formula; symmetry; case; method; Q_B(Be, TS) from Bader charge analysis [e]; m_Be at the TS [μB]; transition-state relaxation volume [Å^3]; nearest beryllium-silicon distance at the transition state [Å]; nearest beryllium-iridium distance at the transition state [Å]
IrSi; Pnma; Be migration by the vacancy mechanism, on Si's site, paired with a vacancy of Si, axes b < a < c; r2SCAN meta-GGA; 1.58; 0; -5.7; 2.30; 2.33